Calculated properties

## BiLa7S5 [Cmcm, no. 63]
r2SCAN+rVV10 results
number of 5d electrons per lanthanum atom in filled states: 2.1
centre of gravity of the occupied La 5d states with respect to the Fermi energy: -2.74 eV
number of 4f electrons per lanthanum atom in filled states: 0.2
centre of gravity of the occupied La 4f states with respect to the Fermi energy: -2.27 eV
number of 6s electrons per bismuth atom in filled states: 1.6
centre of gravity of the occupied Bi 6s states with respect to the Fermi energy: -10.92 eV

## GaCu2SrS4 [I-42m, no. 121]
r²SCAN results
formation energy from the elements: -0.99 eV/atom

## K2Pu3O14Te2 [P-1, no. 2]
HSE results
calculated Eg: 2.69 eV

## Sr3Co2O6 [C2/c]
r2SCAN+U results
number of 3d electrons per cobalt atom in filled states: 7.0
centre of gravity of the occupied Co 3d states with respect to the top of the valence band: -3.24 eV
number of 2p electrons per oxygen atom in filled states: 5.2
centre of gravity of the occupied O 2p states with respect to the top of the valence band: -2.28 eV